Calculated properties

## InGaZnO<sub>4</sub> (amorphous, low density, 5.24 g/cm³), Zn atom (bonded to 4 O; 3.15 Å from the defect) at interstitial H (charge +1; as a hydroxyl; nearest metals Ga at 2.3 Å, Zn at 2.6 Å, In at 2.6 Å, Zn at 3.1 Å and Zn at 3.4 Å)
r²SCAN results
remark: not checked against measurements; a learned potential made the glass; without the cell's charged background, about 0.2 eV higher per unit of positive charge; with the core hole its sign may differ
initial-state Zn 1s binding-energy shift (relative to its element's mean in the defect-free film): -0.14 eV
initial-state Zn 1s binding-energy shift (relative to the same atom without the defect): 0.12 eV